First-principles data

a-InGaZnO4 (cooling rate 270 K/ps), O atom (bonded to 2 In, 1 Ga and 1 Zn; to 2 In and 1 Ga without the defect; 3.02 Å from the defect) at an O vacancy holding one H (charge -1; as H on metal; the missing O was bonded to 2 In and 1 Ga; nearest metals Zn at 1.5 Å, In at 1.9 Å, Zn at 2.1 Å, Zn at 2.6 Å and Ga at 3.0 Å); LAK on r²SCAN geometries (remark: such values missed their lab check; a learned potential made the glass; metals trap two of the electrons, and in HSE06 such forms are almost never as stable as charge +1; includes a lasting rearrangement of the glass); quadrupole coupling C_Q of ¹⁷O -1.59 MHz